{"compound": "Br3 Cs1 V1", "space_group": "P63/mmc", "method": "SCAN", "remark": "not the ground state; doubtful: it includes the strain energy of another functional's geometry", "heat of formation [eV atom⁻¹]": -1.8}
{"compound": "4H-CdI2", "system": "isolated sheet, thickness 1 layer", "method": "r2SCAN+rVV10", "remark": "doubtful: it includes the strain energy of another functional's geometry", "heat of formation [eV atom⁻¹]": -0.9}
{"compound": "ordered Zr0.5Ti0.5Si2", "space_group": "Amm2", "method": "DFT (PBEsol)", "heat of formation [eV atom⁻¹]": -0.7}
{"compound": "Br1 Ge2 P1", "space_group": "Pmn21", "system": "isolated sheet, thickness 1 layer", "method": "rSCAN", "remark": "doubtful: it includes the strain energy of another functional's geometry", "heat of formation [eV atom⁻¹]": -0.2}
{"compound": "S1 Sb2 Te2", "space_group": "C2/m", "system": "isolated sheet, thickness 1 layer", "method": "PET-MAD-S 1.6 (machine-learned potential)", "remark": "doubtful: it includes the strain energy of another functional's geometry", "heat of formation [eV atom⁻¹]": -0.2}
{"compound": "Pt2GeSi", "space_group": "P4mm", "method": "MACE-MPA-0 (machine-learned potential)", "heat of formation [eV atom⁻¹]": -0.5}
{"compound": "Ta2NbSi6", "space_group": "C222", "method": "DFT (PBE)", "heat of formation [eV atom⁻¹]": -0.5}
{"compound": "Cd2 Ge1 O6 Si1", "space_group": "R-3", "method": "DFT (PBEsol)", "heat of formation [eV atom⁻¹]": -1.7}